Calculated properties

Q: What does PBEsol ΔSCF on r2SCAN+rVV10 geometries give for a surface Y atom (bonded to 6 O, and to Cl of the adsorbate; 1.6 Å below the adsorbate-free surface's top heavy atom) beside the adsorbed product of the step O-H* + HfCl4 → O-HfCl3* + HCl on (111) facet of Y₂O₃ in the bixbyite structure, hydroxylated to 3.1 bridging OH per nm² (coverage 0.52 per nm²) (remark: its lab check passed, but had no case like this; its calibration, in a metal, may not carry over; the product may have lower forms; less sure for a transition metal in a compound)?
A: The core-level Y 3d5/2 binding energy (from the vacuum level of the adsorbate-free surface, calibrated to one measured line) is 160.03 eV.